Calculated properties

Q: What does r²SCAN give for an unsaturated Si bond (backing atoms Ge, Ge, O) in the vicinity of the boundary between HfO2/SiO2 and Si0.75Ge0.25(001) constrained to the Si in-plane lattice parameter (0.4 Å into the Si0.75Ge0.25 from interface 4, the lower (001) face of Si0.75Ge0.25 against SiO2, total charge 0, reaction: Si• + HCl → Si-Cl + H) (remark: one path at one site in one model; not checked against measurements)?
A: The asymptotic reaction energy (separated reactants to separated products) is 0.11 eV.

Q: What does GGA-PBEsol give for the band of the antisymmetric deformation of CH3 bonded to Ru and Si (mixed with the antisymmetric deformation of CH3 bonded to Si; the higher in wavenumber of 2 such; 2 modes per cell) at the reacting site after the step SiHMe3 → SiMe3* + H* on Ru(0001) (clean) (cell area 1.0 nm²) (remark: such values missed their lab check in r2SCAN+rVV10; the product may have lower forms)?
A: The intensity-weighted band center in the harmonic approximation is 1369 cm^-1.

Task: estimate the transition-state theory on HSE06-D3(BJ)//r2SCAN+rVV10 result for the reaction O-H* + O-SiHCl2* → (O)2SiHCl* + HCl (later ligand exchange; following O-H* + SiHCl3 → O-SiHCl2* + HCl; the grafted Si is bonded to one O of the surface) on amorphous InGaZnO4 with 6.9×10¹⁴ OH/cm² (1.16 nm² surface cell) (remark: r2SCAN+rVV10 missed its lab check on barriers; may be largely strain; one patch of a glass that a learned potential made).
Answer: common logarithm of the reaction rate constant over the barrier (s⁻¹) at T = 100 °C 3.2, common logarithm of the reaction rate constant over the barrier (s⁻¹) at T = 200 °C 5.0, common logarithm of the reaction rate constant over the barrier (s⁻¹) at T = 300 °C 6.1 and common logarithm of the reaction rate constant over the barrier (s⁻¹) at T = 400 °C 7.0

Task: estimate the optB88-vdW//rev-vdW-DF2 result for HfNF* → HfN* + F* on the Hf/N-terminated HfN(100) surface (remark: the same calculation in rev-vdW-DF2 missed its lab check).
Answer: activation energy (Ea) relative to the adsorbed reactant state 1.10 eV